HSE06+D3(BJ) predicts that trigonal V$_2$ZrS$_5$Te in P3m1, #156 has a density of states within about 0.2 eV of the Fermi energy of 0.092 states/eV per atom, a spin polarisation near the Fermi level of 51.84 % and a largest on-site spin moment of 1.259 μ_B.
SCAN+rVV10 gives hexagonal TaInSe$_2$ in P$\bar{6}$m2, #187 a density of states within about 0.2 eV of the Fermi energy of 0.391 states/eV per atom and a Fermi velocity averaged over the Fermi surface of 4.903 10⁵ m/s.
WC gives trigonal MoTa$_2$W$_3$ in P$\bar{3}$m1, #164 a density of states within about 0.2 eV of the Fermi energy of 0.446 states/eV per atom.
rev-vdW-DF2 predicts that orthorhombic Pb$_3$STe$_2$ in Imm2, #44 (constrained to the Hg$_3$STe$_2$ lattice) has a density of states within about 0.2 eV of the Fermi energy of 0.134 states/eV per atom.
r²SCAN+SOC gives monoclinic Ti$_2$Ta$_3$ in C2/m, #12 a density of states within about 0.2 eV of the Fermi energy of 1.529 states/eV per atom.
PBEsol predicts that B2 RuAl in Pm$\bar{3}$m, #221 ((110) in-plane biaxial strain of +1.5%, no out-of-plane cell relaxation) has a density of states within about 0.2 eV of the Fermi energy of 0.814 states/eV per atom, a Fermi velocity averaged over the Fermi surface of 5.470 10⁵ m/s, a strain energy of 9.331 meV per atom and a mean biaxial stress (tension positive) of 7.223 GPa.
TM predicts that W4ZnGeC2 in P-6m2 has a density of states within about 0.2 eV of the Fermi energy of 0.450 states/eV per atom.
SCAN gives tetragonal SiC in P$\bar{4}$m2, #115 a density of states within about 0.2 eV of the Fermi energy of 0.231 states/eV per atom.
optB86b-vdW predicts that rhombohedral C$_2$GeSi$_2$ in R$\bar{3}$m, #166 has a density of states within about 0.2 eV of the Fermi energy of 0.193 states/eV per atom.
LAK gives TaRuIrRh in Pmmm a density of states within about 0.2 eV of the Fermi energy of 0.683 states/eV per atom and a Fermi velocity averaged over the Fermi surface of 4.847 10⁵ m/s.
r2SCAN gives orthorhombic Ti$_3$InN in Cmmm, #65 a density of states within about 0.2 eV of the Fermi energy of 0.708 states/eV per atom.
r2SCAN gives TaPt2 in Immm a density of states within about 0.2 eV of the Fermi energy of 0.498 states/eV per atom and a Fermi velocity averaged over the Fermi surface of 6.336 10⁵ m/s.
HSE06 gives cubic Ba$_2$SnNbO$_6$ in Fm$\bar{3}$m, #225 a density of states within about 0.2 eV of the Fermi energy of 0.146 states/eV per atom.
HSE06 gives orthorhombic Hf$_2$CrN$_3$ in Immm, #71 a density of states within about 0.2 eV of the Fermi energy of 0.171 states/eV per atom, a spin polarisation near the Fermi level of -11.83 % and a largest on-site spin moment of 2.929 μ_B.
PBEsol predicts that cubic Ra$_2$LaMoO$_6$ in Fm$\bar{3}$m, #225 ((001)-plane biaxial strain: -1.5%) has a density of states within about 0.2 eV of the Fermi energy of 0.364 states/eV per atom, a strain energy of 6.983 meV per atom and a mean biaxial stress (tension positive) of -4.802 GPa.
LDA predicts that cubic TiZrMoIr in F$\bar{4}$3m, #216 (constrained to the TiTaMoIr lattice) has a density of states within about 0.2 eV of the Fermi energy of 0.770 states/eV per atom and a Fermi velocity averaged over the Fermi surface of 3.841 10⁵ m/s.
rev-vdW-DF2 gives tetragonal In$_3$AuBi$_4$ in I$\bar{4}$2m, #121 a density of states within about 0.2 eV of the Fermi energy of 0.526 states/eV per atom.
rev-vdW-DF2 gives tetragonal HfTi$_3$Mo$_2$Pt$_2$ in I4mm, #107 a density of states within about 0.2 eV of the Fermi energy of 0.661 states/eV per atom.
HISS predicts that C15 NbCr$_2$ in Fd$\bar{3}$m, #227 ((001)-plane biaxial strain: +1%) has a density of states within about 0.2 eV of the Fermi energy of 0.486 states/eV per atom, a strain energy of -4.552 meV per atom and a mean biaxial stress (tension positive) of -7.729 GPa.
HSE06+D3(BJ) gives trigonal Re$_2$MoS$_5$Te in P3m1, #156 a density of states within about 0.2 eV of the Fermi energy of 0.326 states/eV per atom, a spin polarisation near the Fermi level of 18.87 % and a largest on-site spin moment of 0.764 μ_B.
r²SCAN+SOC predicts that W in Pm-3n (+0.5% uniaxial strain along [110]) has a density of states within about 0.2 eV of the Fermi energy of 0.333 states/eV per atom, a strain energy of 0.414 meV per atom and a tension-positive uniaxial stress of 1.621 GPa.
LDA gives WVS2Se2 in P3m1 a density of states within about 0.2 eV of the Fermi energy of 0.473 states/eV per atom, a spin polarisation near the Fermi level of -15.95 % and a largest on-site spin moment of 0.393 μ_B.
HISS predicts that tetragonal Au$_2$AgZn in P4/mmm, #123 (6 GPa) has a density of states within about 0.2 eV of the Fermi energy of 0.226 states/eV per atom and a Fermi velocity averaged over the Fermi surface of 12.79 10⁵ m/s.
OFR2 predicts that tetragonal TaIr$_2$In in I4/mmm, #139 has a density of states within about 0.2 eV of the Fermi energy of 0.303 states/eV per atom and a Fermi velocity averaged over the Fermi surface of 3.488 10⁵ m/s.
PBEsol gives trigonal SnSiGe$_2$ in P3m1, #156 ((0001)-plane biaxial strain: +3%) a density of states within about 0.2 eV of the Fermi energy of 0.087 states/eV per atom, a strain energy of 18.69 meV per atom and a mean biaxial stress (tension positive) of 3.968 GPa.
r²SCAN+rVV10 predicts that tetragonal Hf$_3$TaPd$_2$ in P4mm, #99 (constrained to the Hf$_3$ZrPd$_2$ lattice) has a density of states within about 0.2 eV of the Fermi energy of 0.639 states/eV per atom.
LDA gives orthorhombic PdAgO$_2$ in Pmmm, #47 ((001)-plane biaxial strain: +2%) a density of states within about 0.2 eV of the Fermi energy of 0.409 states/eV per atom and a Fermi velocity averaged over the Fermi surface of 3.352 10⁵ m/s.
PBEsol gives tetragonal CuAg$_2$SnTe$_4$ in I$\bar{4}$2m, #121 a density of states within about 0.2 eV of the Fermi energy of 0.450 states/eV per atom.
PBEsol predicts that Pt (+2% axial strain in the [001] direction) has a density of states within about 0.2 eV of the Fermi energy of 1.780 states/eV per atom, a Fermi velocity averaged over the Fermi surface of 4.318 10⁵ m/s, an unscreened plasma energy averaged over polarisation directions of 8.858 eV, a Drude plasma frequency for light polarized in the basal plane of 8.876 eV, a Drude plasma energy ħω_p along the c axis of 8.823 eV and a directionally averaged resistivity–mean free path product of 3.472 10⁻¹⁶ Ω m². As measured, unstrained Pt (Fm-3m) has a plasma energy of 6.6 eV (300 K, infrared Drude fit). As measured, unstrained Pt (fcc, Fm-3m) has a plasma energy of 5.15 eV (optical).
rVV10 predicts that hexagonal TiHfS$_4$ in P$\bar{6}$m2, #187 has a density of states within about 0.2 eV of the Fermi energy of 0.402 states/eV per atom.
r²SCAN+rVV10 gives orthorhombic Y$_2$Ru$_2$Zn in Immm, #71 ([010], [100] shear strain component = +2.4%) a density of states within about 0.2 eV of the Fermi energy of 0.802 states/eV per atom, a strain energy of 1.552 meV per atom and a shear stress component of 1.075 GPa.
HSE06 gives PdNiInSn in F-43m a density of states within about 0.2 eV of the Fermi energy of 0.212 states/eV per atom and a Fermi velocity averaged over the Fermi surface of 12.20 10⁵ m/s.